* amorphous TiO2 with 4.1×10¹⁴ OH/cm², reaction O-H* + Ru(EtCp)2 → O-Ru(EtCp)* + EtCpH (Ru(EtCp)2 = bis(ethylcyclopentadienyl)ruthenium) at a full inhibitor layer of 3-hexyne (bound by hexyne + H* → C6H11*; 2.7 per nm²), slab cell with a surface area of 1.46 nm²: r2SCAN+rVV10 (remark: not checked against measurements; an unconfirmed saddle; one patch of a glass that a learned potential made) saddle-point energy relative to the isolated reactants 2.66 eV, activation barrier from the adsorbed state 3.34 eV, transition-state destabilization by the inhibitor (positive if raised), inhibited minus uninhibited surface at their respective best sites 2.25 eV
* amorphous InGaZnO4 with 6.9 OH per nm², reaction O-H* + HfCl4 → O-HfCl3* + HCl at a full inhibitor layer of aniline (bound by aniline + OH* → C6H6N* + H2O; 4.3 per nm²), less one molecule per cell,, 1.16 nm² cell: r2SCAN+rVV10 (remark: not checked against measurements; from a constrained structure, not a true saddle; one patch of a glass that a learned potential made; the slab has a lower form) saddle-point energy relative to the isolated reactants -0.28 eV, activation barrier from the adsorbed state 0.98 eV, transition-state destabilization by the inhibitor (positive if raised), inhibited minus uninhibited surface at their respective best sites 1.54 eV
* bare Co(0001), reaction Ru(EtCp)2 → C14H17Ru* + H* (by C-H scission; Ru(EtCp)2 = bis(ethylcyclopentadienyl)ruthenium) at a full inhibitor layer of (dimethylamino)trimethylsilane (bound by SiMe3(NMe2) → SiC5H14N* + ½ H2; 2.0 per nm²), 1.47 nm² cell: r2SCAN+rVV10 (remark: not checked against measurements; the inhibitors move aside, over an unknown barrier) saddle-point energy relative to the isolated reactants 0.31 eV, activation barrier from the adsorbed state 1.21 eV, transition-state destabilization by the inhibitor (positive if raised), inhibited minus uninhibited surface at their respective best sites 0.93 eV, reaction energy before product desorption, relative to the separated reactants -0.32 eV
* amorphous HfO2 with 6.7 OH per nm², reaction O-H* + Hf(NEtMe)4 → O-Hf(NEtMe)3* + HNEtMe (Hf(NEtMe)4 = tetrakis(ethylmethylamido)hafnium) at a full inhibitor layer of butylphosphonic acid (bound by BuPO3H2 + OH* → PC4H10O3* + H2O; 3.3 per nm²), less one molecule per cell,, 1.19 nm² cell: ωB97M-V//r2SCAN+rVV10 (remark: not checked against measurements; one patch of a glass that a learned potential made) saddle-point energy relative to the isolated reactants -1.28 eV, activation barrier from the adsorbed state 0.15 eV, transition-state destabilization by the inhibitor (positive if raised), inhibited minus uninhibited surface at their respective best sites 0.97 eV, reaction energy before product desorption, relative to the separated reactants -1.52 eV, ΔE_rxn (separated reactants → separated products) -1.82 eV
* fluorinated silicate glass (SiOF) containing 7 at.% F (Si36F8O68 cell), reaction Si-F + NH3 → Si-NH2 + HF of one molecule with one Si-F bond, averaged over 3 representative bonds: r2SCAN+rVV10 (remark: barely checked against measurements; the glass is a bond-switching model; probably about 0.2 eV too low, to judge by coupled cluster on molecules) TS energy (relative to the isolated molecule and bare glass) 0.83 eV, E_a (from the molecule's lowest state next to the bond) 1.29 eV
* SiOCH, modeled as methylated amorphous SiO2 with 2.8 Si-CH3 and 1.4 OH per nm², reaction O-H* + RuCp2 → O-Ru(C5H5)* + CpH (RuCp2 = bis(cyclopentadienyl)ruthenium) at a full inhibitor layer of (dimethylamino)trimethylsilane (bound by SiMe3(NMe2) + H* → SiC3H9* + C2H7N; 0.7 per nm²), slab cell with a surface area of 1.45 nm²: ωB97M-V//r2SCAN+rVV10 (remark: not checked against measurements; one patch of a glass that a learned potential made; the slab may have a lower form) saddle-point energy relative to the isolated reactants 2.20 eV, activation barrier from the adsorbed state 2.89 eV, transition-state destabilization by the inhibitor (positive if raised), inhibited minus uninhibited surface at their respective best sites 0.56 eV, reaction energy before product desorption, relative to the separated reactants 1.27 eV, ΔE_rxn (separated reactants → separated products) 2.57 eV
* clean (0001) facet of Ru, reaction Ru(EtCp)(dmpd) → C14H19Ru* + H* (by C-H scission; Ru(EtCp)(dmpd) = (2,4-dimethylpentadienyl)(ethylcyclopentadienyl)ruthenium) at a full inhibitor layer of 3-hexyne (bound by hexyne → C6H9* + ½ H2; 3.2 per nm²), slab cell with a surface area of 1.57 nm²: optB88-vdW//r2SCAN+rVV10 (remark: not checked against measurements) saddle-point energy relative to the isolated reactants 1.61 eV, activation barrier from the adsorbed state 2.49 eV, transition-state destabilization by the inhibitor (positive if raised), inhibited minus uninhibited surface at their respective best sites 2.66 eV
* amorphous Al2O3 with 7.2×10¹⁴ OH/cm², reaction O-[C3H9Si]* + MoO2Cl2 → O-MoO2Cl* + [C3H9Si]Cl at a full inhibitor layer of (diethylamino)trimethylsilane (bound by SiMe3(NEt2) + H* → SiC3H9* + C4H11N; 2.7 per nm²), less one molecule per cell,, slab cell with a surface area of 1.11 nm²: ωB97M-V//r2SCAN+rVV10 (remark: not checked against measurements; one patch of a glass that a learned potential made; the slab has a lower form) saddle-point energy relative to the isolated reactants 0.17 eV, activation barrier from the adsorbed state 1.42 eV, reaction energy before product desorption, relative to the separated reactants -0.79 eV, ΔE_rxn (separated reactants → separated products) -0.26 eV
* bare C54-TiSi2(001), reaction Mo(cht)(CO)3 → Mo(cht)(CO)2* + CO* (Mo(cht)(CO)3 = tricarbonyl(cycloheptatriene)molybdenum), 1.57 nm² cell: rev-vdW-DF2//r2SCAN+rVV10 (remark: r2SCAN+rVV10 missed its lab check on barriers; a structure isn't fully relaxed; its electronic state is in doubt; other bonds change too; the slab has a lower form) saddle-point energy relative to the isolated reactants -2.71 eV
* clean (100) surface of TiN, reaction [C2H5O]* + Ru(dmbd)(CO)3 → [C2H5O]Ru(dmbd)(CO)2* + CO (Ru(dmbd)(CO)3 = tricarbonyl(2,3-dimethylbutadiene)ruthenium) at a full inhibitor layer of ethanol (bound by EtOH → C2H5O* + ½ H2; 6.7 per nm²), slab cell with a surface area of 1.78 nm²: rev-vdW-DF2//r2SCAN+rVV10 (remark: not checked against measurements; from a constrained structure, not a true saddle) saddle-point energy relative to the isolated reactants 5.39 eV, activation barrier from the adsorbed state 5.77 eV
* borophosphosilicate glass with a 3:2:14 molar ratio of boron to phosphorus to silicon (model composition Si28B6P4O75), reaction P-O + H2 → P-H + H-O of one molecule with one P-O bond, for cleavage of one typical 1.57 Å bond between the P under attack (bound to 4 O) and the departing O (bound to 1 P and 1 Si, bond angle 128°): rev-vdW-DF2 on r2SCAN+rVV10 geometries (remark: barely checked against measurements; the glass is a bond-switching model; probably about 0.2 eV too low, to judge by coupled cluster on molecules; the highest of 2 saddles; the H passes by way of another atom; a higher saddle may lie on the way) TS energy (relative to the isolated molecule and bare glass) 2.11 eV, E_a (from the molecule's lowest state next to the bond) 2.18 eV
* a-Si2N2O surface with 1.7 NH2 nm⁻², 3.4 OH nm⁻² and 3.4 NH nm⁻², reaction O-[C3H9Si]* + MoCl5 → O-MoCl4* + [C3H9Si]Cl at a full inhibitor layer of (dimethylamino)trimethylsilane (bound by SiMe3(NMe2) + H* → SiC3H9* + C2H7N; 2.5 per nm²), less one molecule per cell,, slab cell with a surface area of 1.18 nm²: rev-vdW-DF2//r2SCAN+rVV10 (remark: not checked against measurements; its edge-sharing tetrahedra may be unusually reactive; one patch of a glass that a learned potential made; the slab has a lower form) saddle-point energy relative to the isolated reactants 1.62 eV, activation barrier from the adsorbed state 2.23 eV, ΔE_rxn (separated reactants → separated products) 0.12 eV